| Compound | Symmetry | System | Method | Remark | Result | measured |
|---|---|---|---|---|---|---|
| TaMo | Pm-3m | - | PBE | - | v$_t$ (polycrystal) 2.398 km s⁻¹; Debye temperature derived from elastic moduli 312.9 K | - |
| thortveitite-type In2Ge2O7 | C2/m | (110) surface, 15.9 Å film | PBE | - | mean nearest-neighbour distance 1.843 Å; geometric slab thickness excluding atomic radii 15.27 Å; closest atom–atom distance 1.738 Å | - |
| Ru | Fm-3m | (311) surface, 4.6 Å film | PBE | - | mean nearest-neighbour distance 2.549 Å; geometric slab thickness excluding atomic radii 2.956 Å; closest atom–atom distance 2.549 Å | - |
| Pb4SnSe5 | R-3m | (11-20) surface, 8.7 Å film | PBE | - | valence band maximum below the vacuum level 4.60 eV | - |
| WTiO$_5$ | Pmn2$_1$ | - | PBE | - | hole conductivity effective mass (directional harmonic mean) 2.349 m0; G$_H$ 48.50 GPa; E$_{VRH}$ 128.9 GPa | - |
| IrRu (10$\bar{1}$0) | P$\bar{3}$m1 | 9.4 Å thick layer | MACE-MPA-0 (machine-learned potential) | - | surface formation energy 2.78 J/m2 | - |
| cubic aluminum nitride (1 1 0) | F$\bar{4}$3m | 9.3 Å thick layer | PBE+D3 | - | valence band maximum below the vacuum level 5.72 eV | AlN (P63mc): ionisation energy 9.5 eV (air-exposed epitaxial film, unchanged after sputter and anneal, synchrotron ARUPS) |
| Ta$_4$BC | I422 | - | LDA | doubtful: it includes the strain energy of another functional's geometry | mixing energy relative to Ta$_2$B and Ta$_2$C in the I4/mcm structure 1.183 meV atom⁻¹ | - |
| In3Al3AsP5 | Cm | - | PBEsol | - | heat of formation -0.36 eV atom⁻¹ | - |
| LiNbO$_2$ (lithium niobite) | P6$_3$/mmc | (11$\bar{2}$0) face, 4.4 Å thick layer | PBE | - | surface formation energy 2.06 J/m2 | - |
| AlGa$_3$P$_2$As$_2$ | P3m1 | neutral Ga vacancy (site 3 of 3), calculated in a cell of 32 atoms | HSE06 | - | calculated largest eigenvalue gap in the neighborhood of the Fermi level 1.474 eV; calculated energy gap between occupied and unoccupied states 0.000 eV | - |
| TiHf$_2$GeO$_8$ | P2 | - | PBE | - | average bond length from Ti to its 6 closest atoms 1.992 Å; average bond length from Ge to its 6 closest atoms 1.941 Å | - |
| MgZnO2 | Cm | neutral Zn vacancy (site 2 of 3), 36-atom cell, from the pure elements | vdW-DF-C09 | doubtful: it includes the strain energy of another functional's geometry | ΔE$_f$ 6.28 eV | - |
| Al$_6$NiRh$_3$RuIr | Fmmm | - | r2SCAN | - | heat of formation -1.01 eV atom⁻¹ | - |
| GaAgNBr | R3m | Ga-site Si, on 1 of 7 sublattice sites | PBEsol | - | substitutional energy -0.29 eV | - |
| Sc6AlIn3N10 | Pm | - | PBE | - | hole conductivity effective mass (directional harmonic mean) 0.627 m0 | - |